Task: estimate the r2SCAN result for a Ga atom (neighbours O at 1.83, 1.84 and 1.85 Å; H at 1.66 Å; nearest metal Ga at 3.05 Å; 1.66 Å from the defect) at an O vacancy holding one H (charge 0; as H on metal; the missing O was bonded to 3 Ga; nearest metals Ga at 1.6 Å, Ga at 2.0 Å, Ga at 2.1 Å, Zn at 3.2 Å and Zn at 3.3 Å) in a-GaZnO (Ga:Zn = 1:1) (remark: not checked against measurements; a learned potential made the glass; it may ionize in a larger cell; this method's Ga and In couplings were 30 to 70% too small in two measured radicals; the isotropic part lacks core polarization; this form is never the stable one in HSE06).
Answer: ⁶⁹Ga isotropic HFC constant 628 MHz, principal value of A(⁶⁹Ga) with the smallest magnitude 592 MHz, intermediate-magnitude principal value of the ⁶⁹Ga hyperfine tensor 594 MHz and largest-magnitude principal value of the ⁶⁹Ga hyperfine tensor 698 MHz

Q: What does HSE06 on r²SCAN geometries give for a Ga atom (neighbours O at 1.83, 1.84, 1.91, 1.92 and 2.32 Å; nearest metal Zn at 3.08 Å; 4.8 Å from the defect) at an O vacancy holding one H (charge 0; as H on metal; the missing O was bonded to 2 Ga and 2 Zn; nearest metals Zn at 1.9 Å, Ga at 2.0 Å, Zn at 2.4 Å, Ga at 2.4 Å and Zn at 3.4 Å) in amorphous Ga-Zn oxide (Ga:Zn = 2:1) (remark: not checked against measurements; a learned potential made the glass; it may ionize in a larger cell; this method's Ga and In couplings were 30 to 70% too small in two measured radicals; the isotropic part lacks core polarization; this form is never the stable one in HSE06)?
A: The ⁶⁹Ga isotropic HFC constant is 122 MHz, the principal value of A(⁶⁹Ga) with the smallest magnitude is 118 MHz, the intermediate-magnitude principal value of the ⁶⁹Ga hyperfine tensor is 118 MHz and the largest-magnitude principal value of the ⁶⁹Ga hyperfine tensor is 129 MHz.

Task: estimate the LAK on r²SCAN geometries result for a Ga atom (neighbours O at 1.82, 1.86 and 1.87 Å; nearest metal Ga at 3.13 Å; 1.76 Å from the defect) with the most spin in its sphere at an O vacancy with one H 2.3 Å away (charge 0; as H on metal; the missing O was bonded to 3 Ga; the metals nearest to the vacant site are Ga at 1.8 Å, Ga at 2.0 Å, Ga at 2.2 Å, Ga at 3.1 Å and Zn at 3.4 Å) in amorphous Ga-Zn oxide (Ga:Zn = 5:1) (remark: not checked against measurements; a learned potential made the glass; the isotropic part lacks core polarization; this form is never the stable one in HSE06).
Answer: ⁶⁹Ga isotropic HFC constant 1999 MHz, principal value of A(⁶⁹Ga) with the smallest magnitude 1919 MHz, intermediate-magnitude principal value of the ⁶⁹Ga hyperfine tensor 1920 MHz and largest-magnitude principal value of the ⁶⁹Ga hyperfine tensor 2158 MHz

Task: estimate the r2SCAN result for a Ga atom (neighbours O at 1.77, 1.78 and 1.80 Å; nearest metal Zn at 3.19 Å; 2.34 Å from the defect) at an O vacancy (charge +1; the missing O was bonded to 3 Ga and 1 Zn; nearest metals Ga at 1.7 Å, Ga at 1.9 Å, Ga at 2.3 Å, Zn at 2.4 Å and Ga at 3.1 Å) in a-GaZnO (Ga:Zn = 1:2) (remark: not checked against measurements; a learned potential made the glass; this method's Ga and In couplings were 30 to 70% too small in two measured radicals; the isotropic part lacks core polarization; this form is never the stable one in HSE06).
Answer: ⁶⁹Ga isotropic HFC constant -15.0 MHz, principal value of A(⁶⁹Ga) with the smallest magnitude -10.4 MHz, intermediate-magnitude principal value of the ⁶⁹Ga hyperfine tensor -16.8 MHz and largest-magnitude principal value of the ⁶⁹Ga hyperfine tensor -17.7 MHz

Task: estimate the LAK on r²SCAN geometries result for a Ga atom (neighbours O at 1.78, 1.83, 1.87 and 1.88 Å; nearest metal Ga at 2.98 Å; 7.32 Å from the defect) at an O vacancy holding one H (charge 0; as H on metal; the missing O was bonded to 3 Ga; nearest metals Ga at 1.9 Å, Ga at 1.9 Å, Ga at 2.5 Å, Ga at 3.3 Å and Ga at 3.5 Å) in a-InGaO (In:Ga = 1:5) (remark: not checked against measurements; a learned potential made the glass; the isotropic part lacks core polarization; this form is never the stable one in HSE06).
Answer: ⁶⁹Ga isotropic HFC constant 54.8 MHz, principal value of A(⁶⁹Ga) with the smallest magnitude 51.4 MHz, intermediate-magnitude principal value of the ⁶⁹Ga hyperfine tensor 51.6 MHz and largest-magnitude principal value of the ⁶⁹Ga hyperfine tensor 61.5 MHz

Q: What does r2SCAN give for the metal with the most spin at an O vacancy (charge +1) in a-In–Ga–Zn–O with cation ratio In:Ga:Zn = 1:3:2 (remark: not checked against measurements; a learned potential made the glass; this method's Ga and In couplings were 30 to 70% too small in two measured radicals; the isotropic part lacks core polarization; such forms are almost never the stable ones; some sites may ionize in a larger cell)?
A: The A_iso(⁶⁹Ga), averaged over 26 sites where that is Ga is 1646 MHz, the minimum ⁶⁹Ga A_iso over 26 sites where that is Ga is 677 MHz, the maximum isotropic hyperfine coupling constant of ⁶⁹Ga over 26 sites where that is Ga is 2949 MHz and the spread (1σ) of the ⁶⁹Ga Fermi contact coupling constant over 26 sites where that is Ga is 694 MHz.

Task: estimate the LAK on r²SCAN geometries result for a Ga atom (neighbours O at 1.85, 1.85 and 1.89 Å; nearest metal Ga at 2.82 Å; 1.41 Å from the defect) with the most spin in its sphere at an O vacancy with one H 2.9 Å away (charge 0; as H on metal; the missing O was bonded to 3 Ga; the metals nearest to the vacant site are Ga at 1.4 Å, Ga at 1.8 Å, Ga at 2.6 Å, Ga at 3.4 Å and Ga at 3.5 Å) in amorphous Ga2O3 (remark: not checked against measurements; a learned potential made the glass; the isotropic part lacks core polarization; this form is never the stable one in HSE06).
Answer: ⁶⁹Ga isotropic HFC constant 2206 MHz, principal value of A(⁶⁹Ga) with the smallest magnitude 2131 MHz, intermediate-magnitude principal value of the ⁶⁹Ga hyperfine tensor 2137 MHz and largest-magnitude principal value of the ⁶⁹Ga hyperfine tensor 2351 MHz